Computed values

According to r2SCAN, Au6In2Ga in P-3m1, trigonal has a Fermi-level density of states g(EF) in the presence of SOC of 0.32 per eV per atom. At the r2SCAN level, PrNiSb2 in P4/nmm, tetragonal shows a Fermi-level density of states g(EF) in the presence of SOC of 0.57 per eV per atom. At the r2SCAN level, Ta2NiAs in P2_1/m, monoclinic shows a Fermi-level density of states g(EF) in the presence of SOC of 0.49 per eV per atom. At the r2SCAN level, YAu4Ga in P2/m, monoclinic shows a Fermi-level density of states g(EF) in the presence of SOC of 0.34 per eV per atom. At the r2SCAN level, SrSn2Ge2 in P-3m1, trigonal shows a Fermi-level density of states g(EF) in the presence of SOC of 0.22 per eV per atom. At the r2SCAN level, WMnIr6 in P-6m2 shows a Fermi-level density of states g(EF) in the presence of SOC of 0.53 per eV per atom and a cohesive energy including spin-orbit coupling of 6.45 eV atom⁻¹. According to r2SCAN, ZrPdPt4 in Cmcm, orthorhombic has a Fermi-level density of states g(EF) in the presence of SOC of 0.58 per eV per atom. At the r2SCAN level, La2Pd3PtGe4 in P-4m2 shows a Fermi-level density of states g(EF) in the presence of SOC of 0.55 per eV per atom. At the r2SCAN level, PtTlH4 in C2/c, monoclinic shows a Fermi-level density of states g(EF) in the presence of SOC of 0.04 per eV per atom. At the r2SCAN level, Sr4RhPt in C2/c shows a Fermi-level density of states g(EF) in the presence of SOC of 0.44 per eV per atom. According to r2SCAN, Hf9W4As in P6_3/mmc, hexagonal has a Fermi-level density of states g(EF) in the presence of SOC of 0.56 per eV per atom. According to r2SCAN, LaCeRu2Sn2 in Cm, monoclinic has a Fermi-level density of states g(EF) in the presence of SOC of 0.49 per eV per atom.